Calculations on Ba2 F3 Lu1 O6 Si2 [P4/mmm, no. 123] with DFT-r2SCAN yield a formation energy of -3.52 eV/atom.